Within RPBE-D3//r²SCAN+rVV10, EtSH adsorbed on chlorinated α-Al2O3(0001), with 5.1 terminal Cl and 5.1 bridging OH per nm² (coverage 0.73 per nm², intact) (remark: not checked against measurements) is found to have an adsorption energy, defined as E(adsorbate/surface) − E(surface) − E(free adsorbate) of -0.54 eV.
Within r²SCAN+rVV10//rev-vdW-DF2, CH3CH2CH2N(CH3)CH3 adsorbed on Al/Cu-terminated θ-CuAl2(101) (remark: the same calculation in rev-vdW-DF2 missed its lab check) is found to have an energy of adsorption (negative = exothermic) of -1.38 eV and a formation energy (gas-phase references: CH4, NH3, H2) of 2.96 eV.
Within HSE06-D3//r²SCAN+rVV10, CoCp2 adsorbed on bare wurtzite ZnO(10-10) (coverage 0.75 per nm², intact) (remark: not checked against measurements; the gap nearly closes, so it's sensitive to the cell and method) is found to have an adsorption energy, defined as E(adsorbate/surface) − E(surface) − E(free adsorbate) of -1.20 eV.
N2O adsorbed on the Mo(110) surface at an ethylbenzene precoverage of 1.7 nm⁻² (1.75 nm² cell, PhEt: ethylbenzene) was studied in r²SCAN+rVV10//rev-vdW-DF2 (remark: the same calculation in rev-vdW-DF2 missed its lab check on clean surfaces; it may split as it lands; the search may have missed a lower arrangement of the layer), where its energy of adsorption (negative = exothermic) equals -3.27 eV.
Al(N(CH3)2)2(hfac) adsorbed on Al/Cu-terminated η2-CuAl(001) (axes b < c < a) (hfac: hexafluoroacetylacetonate) was studied in r²SCAN+rVV10//rev-vdW-DF2 (remark: the same calculation in rev-vdW-DF2 missed its lab check), where its energy of adsorption (negative = exothermic) equals -4.14 eV and its formation energy from Al(s), CH4(g), NH3(g), H2O(g), HF(g) and H2(g) equals 8.29 eV.
Ru(acac)2(CO)2 adsorbed on Ru(0001) precovered with 5.7 CO per nm² (1.59 nm² cell, acac: acetylacetonate) was studied in RPBE//rev-vdW-DF2 (remark: the same calculation in rev-vdW-DF2 missed its lab check on clean surfaces), where its energy of adsorption (negative = exothermic) equals 2.04 eV and its adsorption energy relative to that on the clean surface (positive = destabilized) equals 1.52 eV.
O2 on the clean SrO-terminated tetragonal SrTiO3(001) surface (coverage 0.83 per nm², intact) was studied in RPBE-D3//r²SCAN+rVV10 (remark: not checked against measurements; the real surface's reconstruction is left out), where its adsorption energy, defined as E(adsorbate/surface) − E(surface) − E(free adsorbate) equals -0.18 eV.
SiI4/m-HfO2(-111) (clean surface) (coverage 0.76 per nm², intact) was studied in HSE06-D3//r²SCAN+rVV10 (remark: not checked against measurements; at best metastable, as a reacted form is lower in r2SCAN+rVV10), where its adsorption energy, defined as E(adsorbate/surface) − E(surface) − E(free adsorbate) equals -1.49 eV.
Within ωB97M-V//r²SCAN+rVV10, TaCl5 on fluorinated TiO2(101) (anatase) carrying 5.2 terminal F and 5.2 bridging F per square nanometre (coverage 0.86 per nm², intact) (remark: not checked against measurements) is found to have an adsorption energy, defined as E(adsorbate/surface) − E(surface) − E(free adsorbate) of -0.71 eV.
the SiH3N(CH3)2 adsorbate on the Co/Si-terminated CoSi2(110) facet was studied in rev-vdW-DF2 (remark: this method missed its lab check; an adsorbed state has a lower form, perhaps behind a barrier), where its energy of adsorption (negative = exothermic) equals -0.93 eV and its formation energy referenced to gas-phase CH4, NH3, SiH4 and H2 equals 0.69 eV.
the CH3CH2CH3 adsorbate on the Si/Ti-terminated Ti5Si3(0001) facet was studied in r²SCAN+rVV10//rev-vdW-DF2 (remark: the same calculation in rev-vdW-DF2 missed its lab check; run without spin, with rev-vdW-DF2's change with spin added; the program warned about an electronic state), where its energy of adsorption (negative = exothermic) equals -0.54 eV and its E_form using CH4 gas and H2 gas as references equals 0.96 eV.